Simulation summary

MoPd2Zn (P4/mmm, No. 123) by r2SCAN meta-GGA -> states at the Fermi level per eV per atom of its element (Mo 4d) 0.69, states at the Fermi level per eV per atom of its element (Pd 4d) 0.28, states at the Fermi level per eV per atom of its element (Zn 3d) 0.007
Ba5Co4MnO14 (P21, No. 4) by r2SCAN+U -> mean Bader basin volume (Ba) 22.1 Å³, mean Bader basin volume (Co) 8.0 Å³, mean Bader basin volume (Mn) 6.7 Å³, mean Bader basin volume (O) 13.1 Å³
ZrPd9Al2 (P4/mmm, No. 123) by r2SCAN meta-GGA -> colour CIELAB (L*) 83, colour CIELAB (a*) -4, colour CIELAB (b*) 0.00, colour CIELAB (C*) 4
AlSbSe3 (Cmc21) by r2SCAN+rVV10 -> electron mass (along b) 0.63 m_e, electron mass (along a) 0.80 m_e, electron mass (along c) 4.0 m_e
Zn2Sb (C2/m) by r2SCAN meta-GGA -> permittivity at 633 nm (ε1) -8.7, permittivity at 633 nm (ε2) 31
Ca2InSn5 (Pbam, No. 55) by r2SCAN meta-GGA -> mean Bader basin volume (Ca) 14.4 Å³, mean Bader basin volume (In) 27.8 Å³, mean Bader basin volume (Sn) 31.0 Å³
Rh2SnSb (P21/m, No. 11) by r2SCAN meta-GGA -> energy of formation -0.6 eV/atom
Zr3Au4Zn4 (Immm, No. 71) by r2SCAN meta-GGA -> plasma frequency 4.58 eV, rms Fermi velocity 5.49 ×10⁵ m/s, resistivity times mean free path 13.3 ×10⁻¹⁶ Ω m², lowest plasma frequency 2.09 eV, highest plasma frequency 6.64 eV, resistivity times mean free path along best axis 6.47 ×10⁻¹⁶ Ω m²